| Crystal | Method | Result |
|---|---|---|
| orthorhombic BaPd(010) grown on tetragonal CdAs2(110) | r2SCAN+rVV10 | smallest cross-interface atomic separation 2.58 Å; interface dipole Δ -1.47 eV |
| tetragonal ZnF2(101) grown on trigonal SiO2(10-10) | r2SCAN+rVV10 | smallest cross-interface atomic separation 1.63 Å |
| hexagonal Cd(0001) grown on monoclinic PbTi3O7(001) | r2SCAN+rVV10 | smallest cross-interface atomic separation 2.39 Å; interface dipole Δ -0.594 eV |
| tetragonal MnGa(001) grown on orthorhombic Sb2S3(100) | r2SCAN+rVV10 | smallest cross-interface atomic separation 2.36 Å |